DFT results

r2SCAN+rVV10 predicts that a cubic YH₂(110)/cubic BeSe(110) stack has a shortest distance across of 1.48 Å and an interface dipole of -2.25 eV. r2SCAN+rVV10 gives a 1T-PtTe₂(0001)/L21 Co₂FeAl(111) stack a work of separation of 2.69 J/m², a shortest distance across of 2.55 Å and a contact potential of 0.406 eV. r2SCAN with HSE06 band edges predicts that the Ge(100)–Y₅Ge₃ interface has an electron barrier of 0.324 eV and a hole barrier of 0.328 eV. r2SCAN+rVV10 predicts that P42/mnm IrO2(100) on Pnma CaZrO3(100) has a shortest distance across of 1.96 Å and an interface dipole of 2.14 eV. r2SCAN+rVV10 predicts that a rhombohedral Fe₂O₃(0001)/trigonal Mg₄Ta₂O₉(0001) stack has a work of separation of 2.67 J/m², a shortest distance across of 2.12 Å and an interface dipole of 1.86 eV. r2SCAN+rVV10 with HSE06 band edges predicts that orthorhombic Ge₂ON₂(110) with a hexagonal GaN(112̄0) overlayer has a valence offset (film less substrate) of 1.10 eV and a conduction offset (film less substrate) of -0.163 eV. r2SCAN+rVV10 with HSE06 band edges predicts that the tetragonal Ti₅Se₄(100)/hexagonal AlN(112̄0) contact (remark: this method failed a lab check: a barrier's change between two metals on one substrate) has an electron barrier of 2.65 eV and a hole barrier of 3.00 eV. r2SCAN+rVV10 with HSE06 band edges predicts that c-BN(110) with a cubic Ge(111) overlayer, fit 2 has a valence offset (film less substrate) of 2.85 eV and a conduction offset (film less substrate) of -2.27 eV.